Computed values

CdZnO2 (Pmc21) (+2% uniaxial strain along [001]) was studied in RPBE, where its ΔE vs. the undeformed cell equals 1.763 meV/atom and its uniaxial stress (+ tensile, − compressive) equals 2.000 GPa.
Within rigid-ion Morse (force field), SnSiO4 (Cmmm) (+3% biaxial strain in the (001) plane) is found to have a ΔE vs. the undeformed cell of 25.65 meV/atom and a mean in-plane stress σ∥ (positive = tensile) of 12.90 GPa.
zinc telluride (-3% biaxial strain in the (110) plane, other dimensions held) was studied in PBEsol+D3(BJ), where its ΔE vs. the undeformed cell equals 22.71 meV/atom and its mean in-plane stress σ∥ (positive = tensile) equals -4.515 GPa.
Within PET-OMat-S (machine-learned potential), Nb2 S8 Ti1 V1 (Cm) (+1% biaxial strain in the (001) plane) is found to have a ΔE vs. the undeformed cell of 1.144 meV/atom and a mean in-plane stress σ∥ (positive = tensile) of 0.598 GPa.
Within GGA-PBEsol, Ru2PtAg (P3m1) (+3% biaxial strain in the (0001) plane) (remark: doubtful) is found to have a ΔE vs. the undeformed cell of 37.37 meV/atom.
Within r²SCAN, a freestanding sheet of germanium monoselenide (-1% biaxial strain in its plane) is found to have a ΔE vs. the undeformed cell of 2.275 meV/atom and an avg. in-plane σ2D (tension > 0) of -0.527 N/m.
Ge1 Pb4 Se1 Te4 (R3m) (-1.6% biaxial strain in the (0001) plane) was studied in MACE-MPA-0 (machine-learned potential), where its ΔE vs. the undeformed cell equals 2.791 meV/atom and its mean in-plane stress σ∥ (positive = tensile) equals -0.854 GPa.
γ-trilithium arsenate (+1.5% biaxial strain in the (001) plane, other dimensions held) was studied in GGA-PBE, where its ΔE vs. the undeformed cell equals 1.942 meV/atom and its mean in-plane stress σ∥ (positive = tensile) equals 2.264 GPa.